DFT results

We ran r2SCAN on r2SCAN+rVV10 geometries on intact adsorbed acetone on amorphous SiO2 bearing 4.1 OH groups per square nanometer (adsorbed at an areal density of 0.69/nm²) (remark: one small patch, and a learned potential made the glass; the surface is metastable, as it has a lower form; at best metastable, as a reacted form is lower) and found that its adsorbate-induced vacuum level shift relative to the adsorbate-free surface is 0.07 eV.